Computed values

With LAK ΔSCF on r²SCAN geometries, we obtain for a Hf atom (bonded to 6 O at 2.02 to 2.64 Å and 1 N at 2.23 Å; 2.5 Å into the monoclinic HfO2(001) from the electrode's outer plane) in a stack of monoclinic-phase HfO₂(001) capacitor with TaN(001) electrodes (remark: atoms' shifts narrowly missed their lab check; one small model of the interface; the stack has a lower, rebuilt form; a final state screened by an electron from the metal, up to 1 eV under the poorly screened one; the oxide's binding energies are probably too high) a Hf 4f BE shift vs. HfF₄(g) (solid from EF, gas from E_vac) of -7.88 eV.
With PBEsol ΔSCF on r²SCAN geometries, we obtain for a Hf atom (bonded to 5 O at 2.00 to 2.28 Å and 1 N at 2.12 Å; bonded to the added N; 2.9 Å into the amorphous HfO2 from the electrode's outer plane) at interstitial N (2.1 Å into the amorphous HfO2 from the electrode's outer plane) in a stack of amorphous HfO2 and amorphous SiO2 between TiN(001) electrodes with 1.7 more O per nm² (remark: atoms' shifts narrowly missed their lab check; one small model of the interface; includes a wider rearrangement of the stack; the oxide's binding energies are probably too high) a Hf 4f BE shift vs. HfF₄(g) (solid from EF, gas from E_vac) of -8.67 eV.
Calculations on the mean line of the regular Hf atoms inside the amorphous HfO2 in a stack of a-HfO₂/1L-WS₂ heterostructure with HSE06 ΔSCF on HSE06+D3(BJ) geometries (remark: one small model of the interface) yield a difference of the Hf 4f binding energy from that of gaseous HfF4 (the solid's counted from the valence band maximum of monolayer WS2, and the gas's from the vacuum level) of -10.35 eV.
With r²SCAN ΔSCF, we obtain for a Hf atom (bonded to 7 O at 2.00 to 2.30 Å; bonded to the added O; 2.7 Å into the monoclinic HfO2(010) from the electrode's outer plane) at interstitial O (1.5 Å into the monoclinic HfO2(010) from the electrode's outer plane) in a stack of monoclinic HfO₂(010) sandwiched between W(110) electrodes with 5.6 additional O atoms/nm² (remark: atoms' shifts narrowly missed their lab check; one small model of the interface; a final state screened by an electron from the metal, up to 1 eV under the poorly screened one; the oxide's binding energies are probably too high) a Hf 4f BE shift vs. HfF₄(g) (solid from EF, gas from E_vac) of -9.12 eV.
With r²SCAN ΔSCF, we obtain for a Hf atom (bonded to 6 O at 2.04 to 2.42 Å; 2.7 Å into the orthorhombic Hf0.5Zr0.5O2 from the electrode's outer plane that the polarization points away from) in a stack of TiN(111)–Hf₀.₅Zr₀.₅O₂–TiN(111) sandwich structure with Hf₀.₅Zr₀.₅O₂ in the orthorhombic phase (remark: atoms' shifts narrowly missed their lab check; one small model of the interface; the stack's own moments are left out; a final state screened by an electron from the metal, up to 1 eV under the poorly screened one; the oxide's binding energies are probably too high) a Hf 4f BE shift vs. HfF₄(g) (solid from EF, gas from E_vac) of -8.71 eV.
Calculations on a Hf atom (bonded to 5 O at 2.05 to 2.32 Å, 1 Al at 2.76 Å and 1 Ti at 2.84 Å; 1.8 Å into the amorphous HfO2 from the electrode's outer plane) in a stack of non-crystalline HfO₂ confined between the (001) faces of two Ti₃AlC electrodes with PBEsol ΔSCF on r²SCAN geometries (remark: atoms' shifts narrowly missed their lab check; one small model of the interface; the stack's own moments are left out; a final state screened by an electron from the metal, up to 1 eV under the poorly screened one; the oxide's binding energies are probably too high) yield a Hf 4f BE shift vs. HfF₄(g) (solid from EF, gas from E_vac) of -9.92 eV.
With LAK ΔSCF on r²SCAN geometries, we obtain for a Hf atom (bonded to 5 O at 2.06 to 2.25 Å and 2 Pt at 2.72 to 3.27 Å; 2.5 Å into the monoclinic HfO2(010) from the electrode's outer plane) in a stack of monoclinic HfO2(010) between Pt(111) electrodes (remark: atoms' shifts narrowly missed their lab check; one small model of the interface; the oxide's binding energies are probably too high) a Hf 4f BE shift vs. HfF₄(g) (solid from EF, gas from E_vac) of -8.94 eV.
With LAK ΔSCF on r²SCAN geometries, we obtain for a Hf atom (bonded to 6 O at 1.97 to 2.33 Å and 1 N at 2.54 Å; 2.5 Å into the amorphous HfO2 from the electrode's outer plane) in a stack of TiN(001)–amorphous HfO₂–TiN(001) junction with O added at an areal density of 5.2 nm⁻² (remark: atoms' shifts narrowly missed their lab check; one small model of the interface; the stack has a lower, rebuilt form; the oxide's binding energies are probably too high) a Hf 4f BE shift vs. HfF₄(g) (solid from EF, gas from E_vac) of -9.03 eV.
With LAK ΔSCF on r²SCAN geometries, we obtain for a Hf atom (bonded to 6 O at 2.07 to 2.21 Å and 1 W at 3.67 Å; 2.5 Å into the orthorhombic Hf0.5Zr0.5O2 from the electrode's outer plane that the polarization points towards) in a stack of Hf₀.₅Zr₀.₅O₂ (orthorhombic) between two W(001) contacts (remark: atoms' shifts narrowly missed their lab check; one small model of the interface; a final state screened by an electron from the metal, up to 1 eV under the poorly screened one; the oxide's binding energies are probably too high) a Hf 4f BE shift vs. HfF₄(g) (solid from EF, gas from E_vac) of -8.58 eV.
With LAK ΔSCF on r²SCAN geometries, we obtain for a Hf atom (bonded to 5 O at 2.05 to 2.30 Å and 2 Mo at 3.13 to 3.42 Å; 2.8 Å into the monoclinic HfO2(010) from the electrode's outer plane) in a stack of monoclinic HfO2(010) between Mo(110) electrodes (remark: atoms' shifts narrowly missed their lab check; one small model of the interface; a final state screened by an electron from the metal, up to 1 eV under the poorly screened one; the oxide's binding energies are probably too high) a Hf 4f BE shift vs. HfF₄(g) (solid from EF, gas from E_vac) of -9.04 eV.
With PBEsol ΔSCF on r²SCAN geometries, we obtain for a Hf atom (bonded to 7 O at 2.01 to 2.30 Å; 5.2 Å into the amorphous HfO2 from the electrode's outer plane) in a stack of Ru(0001)/a-HfO₂/Ru(0001) (remark: atoms' shifts narrowly missed their lab check; one small model of the interface; the stack has a lower, rebuilt form; the oxide's binding energies are probably too high) a Hf 4f BE shift vs. HfF₄(g) (solid from EF, gas from E_vac) of -9.22 eV.